At the r2SCAN level, AuV₃Ba (space group P4/nmm, tetragonal) shows an atomic volume of 21.7 Å³ per atom. At the r2SCAN level, the (0001) surface of WFe (space group P63/mmc) shows an E_surf of 2.88 J/m2. At the r2SCAN level, HgMn₂Li (space group Fm3̄m, cubic) shows a largest local moment of 4.27 Bohr magnetons, a saturation magnetisation μ_0M_s of 0.00 T, a spin polarization ratio at the Fermi energy (absolute value) of 0.00 % and a min(E_non-FM) − E_FM of -62 meV per magnetic atom. At the r2SCAN+U level, RuZrCoO₆ (space group P2₁, monoclinic) shows an E_f of -2.02 eV atom⁻¹. At the r2SCAN level, NbRuGaO₆ (space group P1̄, triclinic) shows a net magnetization of 0.01 μB per atom. According to r2SCAN+U, HfMnO₃ (space group P6₃cm, hexagonal) has an E_f of -3.11 eV atom⁻¹. At the r2SCAN level, Ti5B8N (space group R-3m) shows an E_f of -1.20 eV atom⁻¹. At the r2SCAN level, AlHg₃CuO₅ (space group P2₁, monoclinic) shows an atomic volume of 14.0 Å³ per atom. At the r2SCAN level, CsCl-type HfN shows a net magnetization of 0.07 μB per atom. At the r2SCAN+U level, FeF3 (space group P63/mmc) shows a largest local moment of 4.05 Bohr magnetons, a saturation magnetisation μ_0M_s of 0.00 T and a min(E_non-FM) − E_FM of -85 meV per magnetic atom. In experiments on FeF3 (R-3c), the saturation magnetisation is 0.004 T (300 K). In experiments on FeF3 (pyrochlore, Fd-3m), the ordered moment is 3.32 μB (for Fe, neutron diffraction). At the r2SCAN level, ScLaSr₂O₅ (space group P2₁2₁2₁, orthorhombic) shows a mass per unit volume of 5.20 g/cm^3, an energy above the lowest-energy combination of other phases of 42 meV/atom and a cohesive energy of 6.27 eV atom⁻¹. At the r2SCAN level, rock-salt SrO shows a modulus of elasticity in shear of 60 GPa and a modulus of elasticity of 148 GPa. Experimentally, it has a shear modulus of 58.69 GPa (rock salt, single crystal, 298 K, Hill average from single-crystal constants, ultrasonic pulse) and a Young's modulus of 146.9 GPa (240 K, Hill average of single-crystal elastic constants). At the r2SCAN level, AlLaO₃ (space group I4/mcm, tetragonal) (plane: (0 0 1), along: 4 1 0) shows an ideal shear stress τ_max of 28.3 GPa and a shear strain γ at the maximum of the stress–strain curve of 25 %. At the r2SCAN level, Ga₃La₅Ba (space group P1̄, triclinic) shows an atomic volume of 33.9 Å³ per atom. At the r2SCAN level, Co3CuN (space group Pm-3m) shows a largest local moment of 1.57 Bohr magnetons, a saturation magnetisation μ_0M_s of 1.11 T, a spin polarization ratio at the Fermi energy (absolute value) of 50 % and a min(E_non-FM) − E_FM of 78 meV per magnetic atom. According to r2SCAN+DMFT at 600 K with a fixed double counting, paramagnetic, Ti₄O₅N (space group I2₁2₁2₁, orthorhombic) (double counting: fixed, bands: r2scan, kelvin: 600) has a DMFT gap in the paramagnetic phase of 0.0 eV, a largest long-time local moment (z component, paramagnetic DMFT) of 0.78 Bohr magnetons and a maximum root-mean-square z component of the instantaneous local moment in DMFT of 1.34 Bohr magnetons.